First-principles data

We ran rev-vdW-DF2 on the point defect Fe_W (next to 6 S) in WSSe (space group P6̄m2, #187) (sublattice concentration 1/8) and found that its total spin moment ms of the cell is 2.002 Bohr magnetons and its largest local spin magnetic moment μ_spin is 1.770 Bohr magnetons.
When the point defect P_S (site 3 of 3) in MgCd₃S₃Se (space group Pm, #6) (sublattice concentration 1/12) is calculated with PET-OMAD-S (machine-learned potential), the substitutional energy is 2.13 eV.
We ran r2SCAN+rVV10 on In substituting for Si (next to 4 Hf and 4 Si) in HfSi2 (space group C2/c) (1 in 20) and found that its N(E) within ~0.4 eV of EF is 0.207 states/eV per atom.
When a neutral Sn vacancy (site 2 of 2) in Sn4PtSe10 (space group P-3m1) (45-atom cell, from the pure elements) is calculated with PET-OMAD-S (machine-learned potential) (remark: doubtful: it includes the strain energy of another functional's geometry), the formation energy is 4.18 eV.